Simulation summary

With RPBE on rescaled r2SCAN geometries, we obtain for a self-supporting film (orientation (100), thickness 1.24 nm) of CoSi2 in Fm-3m, cubic (9 atomic layers, both faces Si-terminated, with 7.1 O atoms/nm² adsorbed in an ordered layer on the top face, 300 K, current along [011]) (remark: not checked against measurements) a conductance per unit width in the ballistic limit (Fermi energy shifted by -0.2 eV) of 9.75 G₀/nm, a conductance per unit width in the ballistic limit (Fermi energy shifted by -0.1 eV) of 9.38 G₀/nm, a conductance per unit width in the ballistic limit (Fermi energy shifted by +0.1 eV) of 8.62 G₀/nm and a conductance per unit width in the ballistic limit (Fermi energy shifted by +0.2 eV) of 8.38 G₀/nm.

Calculations on an O vacancy near the SiO2 interface on the polar faces of 4H-SiC (model 3) (2.3 Å into the amorphous SiO2 from interface 2, the C face, (000-1), of 4H-SiC against SiO2, at a site bonded to 2 Si) with r²SCAN (remark: one site in one model; the same calculation in HSE06 missed its lab check) yield a disproportionation energy U_eff for 2 D^q → D^(q+1) + D^(q−1), q = +1 of -0.79 eV.

Calculations on C_Si–P_Si in β-SiC (3C polytype, charge +1, Cs symmetry) with RPBE at r2SCAN's lattice yield an interatomic distance d_C–C from the defect C, averaged over 4 adjacent C atoms of 1.673 Å and an interatomic distance d_P–C from the defect P, averaged over 4 adjacent C atoms of 1.840 Å.

Calculations on a surface N atom (bonded to 2 H and 2 Si; donating 2 H bonds to N; 1.4 Å below the adsorbate-free surface's top heavy atom) beside the adsorbed product of the step N-H* + TaCl5 → N-TaCl4* + HCl on β-Si3N4(0001) surface with 6.0 NH2 and 6.0 NH groups per nm² (coverage 0.67 per nm²) with r2SCAN on r2SCAN+rVV10 geometries (remark: the product may have lower forms) yield a N Bader charge (ground state) of -1.82 e and a QTAIM charge of N in the presence of the core hole, including the hole's charge of -1.59 e.

With HSE, we obtain for Cl_O–F_O in alpha-Al2O3 in R-3c, rhombohedral (charge -1, spin 1/2, about C1 symmetry, nucleus: Al with 1 F at 1.80 Å, 2 O at 1.87 to 1.94 Å and 1 Cl at 2.43 Å, part of the defect and with the most spin) (remark: this charge is never the stable one; the isotropic part lacks core polarization) an isotropic component of the aluminum-27 hyperfine interaction of 4.98 MHz and a ²⁷Al anisotropic hyperfine constant b (A∥ = a + 2b) of 45.2 MHz.

Calculations on a Zn atom (bonded to 5 O; 3.41 Å from the defect) at an O vacancy (charge +2; the missing O was bonded to 1 In, 1 Ga and 2 Zn; nearest metals Zn at 2.1 Å, Zn at 2.3 Å, In at 2.4 Å, Ga at 2.4 Å and Zn at 3.3 Å) in amorphous In-Ga-Zn-O (In:Ga:Zn = 2:1:3) with LAK on r2SCAN geometries (remark: such values missed their lab check; a learned potential made the glass) yield an electric quadrupole interaction constant C_Q(⁶⁷Zn) of 26.3 MHz.

Calculations on the association complex formed by NbBr5 and SiH(CH3)3 in the gas phase before they exchange ligands to yield NbHBr4 and SiBr(CH3)3 (singlet) with ωB97X-D3(BJ) yield a ΔS with respect to the free reactants at 298 K and 1 bar of -156.7 J/(mol K), an additional inter-reactant Nb–Si bond distance of 3.46 Å, a MBO of the extra Nb–Si bond between the two reactants of 0.14 and an overall charge on the first reactant's atoms by Hirshfeld (stockholder) partitioning of -0.10 e.

Calculations on Ti on Si's site with added H near the interface of HfO2/SiO2 on Si0.75Ge0.25(001) strained to Si (3.2 Å into the Si0.75Ge0.25 from interface 1, the upper (001) face of Si0.75Ge0.25 against SiO2) with HSE (remark: one site in one model) yield a net spin polarization N↑ − N↓ in charge state -1 of 0.00 μ_B.

With PBEsol on HSE06 geometries, we obtain for W_In–Vac_Ga in InGaZnO4 in P2/m, monoclinic (Ga and Zn ordered in rows, charge -1, spin 1/2, on the In site with 6 O at a mean 2.19 Å, about C1 symmetry, nucleus: Ga with 5 O at 1.79 to 2.14 Å, 3.62 Å from the atom with the most spin) (remark: sensitive to the k-mesh; the isotropic part lacks core polarization) an isotropic hyperfine parameter a(⁶⁹Ga) of 25.3 MHz and a b(⁶⁹Ga) (axial hf term, A∥ = a + 2b) of 1.63 MHz.

With r2SCAN on r2SCAN+rVV10 geometries, we obtain for an N atom (in C6H18HfN3; bonded to 2 C and Hf) of reacted HfCp(NMe2)3 (split into C6H18HfN3 (on Si and Ti) and C5H5 (on Ti)) on bare C54-TiSi2(001) (coverage 0.64 per nm²) (remark: the thin slab distorts; the surface is metastable, as it has a lower form; other products may be lower; the hole is probably overscreened in this small cell; a charge-transfer final state, so the main line may lie higher) a QTAIM charge of N in the presence of the core hole, including the hole's charge of -1.19 e and an increase in the adsorbate's Bader electron population with the core hole (an overestimate of the charge transfer) of 0.81.

Calculations on Sn dissolved in IrO2 in P42/mnm, tetragonal (rich limits set by the pure elements or spontaneous vacancies, ignoring other compounds) with RPBE on r2SCAN geometries (remark: not checked against measurements) yield an activation energy for interstitial diffusion at equilibrium under Ir-rich conditions, referenced to the most stable site of 7.14 eV and an activation energy for interstitial diffusion at equilibrium under O-rich conditions, referenced to the most stable site of 8.96 eV.

Calculations on the aqueous oxidation of the Si-Si bond of SiH-Si at a corner of a ten-atom cage cut from silicon and capped with H, as on a (111) face (a cluster model of silicon) by H2O2 with F⁻ (3 further explicit waters, etchant at 1 mol/L, its parts already together, multistep oxidation) with ωB97M-V/SMD//B3LYP-D4 (remark: this method missed its lab check) yield a Gibbs energy change ΔG for forming the prereaction complex from the separated reactants at 25 °C of 27.2 kJ mol⁻¹, a free energy of activation from the separated reactants to the first transition state at 25 °C (Si–O bond formation with 2 hydrogen transfers) of 77.6 kJ mol⁻¹, a ΔG (separated reactants → intermediate, bond uncleaved, T = 25 °C) of 71.5 kJ mol⁻¹, a free energy of the second transition state (formation of the Si-O bond, cleavage of the Si-Si and O-O bonds and 4 hydrogen transfers) with respect to the isolated reactants at 25 °C of 103.1 kJ mol⁻¹ and a Gibbs energy ΔG of the post-reactive complex relative to the reactants at infinite separation (25 °C) of -434.5 kJ mol⁻¹.

Calculations on a Zn atom (bonded to 5 O; 4.00 Å from the defect) at an O vacancy (charge 0; the missing O was bonded to 1 Ga and 2 Zn; nearest metals Zn at 1.3 Å, Ga at 1.6 Å, Zn at 2.2 Å, Zn at 3.4 Å and Ga at 3.4 Å) in amorphous ternary oxide containing gallium and zinc in a mole ratio of 1 to 2 with LAK on r2SCAN geometries (remark: such values missed their lab check; a learned potential made the glass) yield an electric quadrupole interaction constant C_Q(⁶⁷Zn) of -20.3 MHz.

Calculations on an ordered monolayer of the phosphonic acid C11H26NO3P (R-PO(OH)2 → RPO3H* + ½ H2, R = 11-aminoundecyl) on adsorbate-free Pt(111) surface (3.75 molecules per nm², 1 per cell) with rev-vdW-DF2 (remark: this kind of calculation missed its lab check; such tilts were far too large) yield an angle between the chain axis and the surface normal of 50 degrees.

Calculations on an In atom (bonded to 5 O and 2 H; to 6 O without the defect; 2.10 Å from the defect) at an O vacancy holding two H (charge 0; as two H on metals; the missing O was bonded to 1 In and 2 Ga; nearest metals Ga at 1.8 Å, In at 2.2 Å, Ga at 2.4 Å, Ga at 3.4 Å and Ga at 3.8 Å) in amorphous In-Ga-Zn-O (In:Ga:Zn = 2:3:1) with LAK on r2SCAN geometries (remark: such values missed their lab check, which had only other elements; a learned potential made the glass) yield a C_Q (e²qQ/h) of ¹¹⁵In of 176 MHz.

Calculations on Li on W's site in amorphous W36Si14N50 (mean over sites) with RPBE on r2SCAN geometries (remark: not checked against measurements; a learned potential made the glass; only 1 site gave a value; sites were chosen for an easy hop of the host's atom) yield a solute–vacancy binding energy for an adjacent W vacancy (positive = attraction) of -0.27 eV and a difference in vacancy-mediated diffusion activation energy from W self-diffusion, taken as barrier difference less vacancy binding energy of -0.98 eV.

Calculations on the reaction Al(CH3)3* → Al(CH3)2* + CH3* on Al-terminated RuAl(100) precovered with 1.2 (EtCp) per nm² (1.61 nm² cell) with rev-vdW-DF2 (remark: this method missed its lab check on clean surfaces' barriers; the barrier may be too high, as the path starts above the reactants' lowest state; the saddle has no imaginary mode on a rigid slab; the layer rearranges into a higher form than its reference, and a lower one may exist; the search may have missed a lower arrangement of the layer; the clean surface's cell may differ in width) yield a change in transition-state energy from the clean surface, with both energies relative to the gas of -0.40 eV.

Calculations on the reaction Al(hfac)(CH3)* → Al(CH3)* + hfac* on Al/Cu-terminated θ-CuAl2(101) (hfac: hexafluoroacetylacetonate) with rev-vdW-DF2 (remark: this method puts whole depositions too far uphill; the surface itself rearranges) yield a reaction energy with each species adsorbed separately of 0.96 eV.

With r²SCAN, we obtain for an O atom (of a hydroxyl; neighbours Zn at 2.11 Å (which has 4 O), In at 2.35 Å (6 O), In at 2.44 Å (6 O); H at 0.972 Å; 0.97 Å from the defect) at interstitial H (charge +1; as a hydroxyl; nearest metals Zn at 2.4 Å, In at 2.8 Å, In at 2.8 Å, In at 2.9 Å and In at 3.2 Å) in amorphous In-Zn oxide (In:Zn = 2:1) (remark: such values missed their lab check; a learned potential made the glass) a ¹⁷O quadrupolar coupling constant C_Q of -6.18 MHz and an asymmetry parameter of the nuclear quadrupole interaction of 0.22.

Calculations on a self-supporting film (orientation (0001), thickness 0.66 nm) of TaSi2 in P6222, hexagonal (3 atomic layers) with RPBE on rescaled r2SCAN geometries (remark: not checked against measurements) yield an energy ΔE above the bulk crystalline phase (T = 0 K) of 0.611 eV atom⁻¹ and an excess energy per unit nominal surface area at 0 K of 2.18 J/m^2.

With LAK on r2SCAN geometries, we obtain for an O atom (bonded to 2 Ga and 1 Zn at 1.83 to 1.95 Å) in amorphous ternary oxide containing gallium and zinc in a mole ratio of 2 to 1 (defect-free, quenched sample 4) (remark: such values missed their lab check; a learned potential made the glass) a ¹⁷O quadrupolar coupling constant C_Q of 5.76 MHz.

With HSE06 ΔSCF on r2SCAN+rVV10 geometries, we obtain for a surface Hf atom (bonded to 6 O, and to O of the adsorbate; 1.6 Å below the adsorbate-free surface's top heavy atom; one of 3 alike) beside intact adsorbed Co(CO)3(NO) on surface-hydroxylated m-HfO2(-111) (2.3 OH_t and 2.3 OH_br per nm²) (coverage 0.76 per nm²) (remark: its lab check passed, but had no case like this; a bond of the surface opens; less sure for a transition metal in a compound) a ΔEB(Hf 4f7/2) relative to the substrate line of 0.22 eV.

With PBEsol ΔSCF on r2SCAN geometries, we obtain for an added C atom (bonded to 3 W at 2.09 to 2.21 Å and 2 Hf at 2.23 to 2.38 Å; 1.4 Å outside the electrode's outer plane) at C on O's site (1.4 Å outside the electrode's outer plane) in a stack of m-HfO2(010) clad between W(110) electrode layers (remark: atoms' shifts narrowly missed their lab check; one small model of the interface; atoms move off their sites; the oxide's binding energies are probably too high) a C 1s core-electron binding energy (CEBE) from the Fermi level, with one-line calibration to experiment of 282.87 eV.

Calculations on the reaction N-TiBr3* + NH3 → N-TiBr2(NH2)* + HBr (co-reactant's ligand exchange; following N-H* + TiBr4 → N-TiBr3* + HBr; the grafted Ti is bonded to one N and two NH of the surface) on TiN(111) with a full monolayer of NH in the next-layer N positions (0.93 nm² cell) with transition-state theory on rev-vdW-DF2//r2SCAN+rVV10 (remark: r2SCAN+rVV10 missed its lab check on barriers; a higher saddle may lie on the way; a lower path may exist; the products lie above the transition state) yield a log10 of the reaction rate per free site in s⁻¹ from the gas at 1 Torr and 100 °C of -9.9, a log10 of the reaction rate per free site in s⁻¹ from the gas at 1 Torr and 200 °C of -7.2, a log10 of the reaction rate per free site in s⁻¹ from the gas at 1 Torr and 300 °C of -5.5, a log10 of the reaction rate per free site in s⁻¹ from the gas at 1 Torr and 400 °C of -4.2, a log10(k/s⁻¹) from the adsorbed state at 100 °C of -8.1 and a log10(k/s⁻¹) from the adsorbed state at 200 °C of -3.8.